{"formula": "tetragonal InLa2Rh2 (100)", "sg": "P4/mbm", "case": "7.6 Å film", "xc": "SevenNet-l3i5 (machine-learned potential)", "E_surf [J m-2]": 0.7}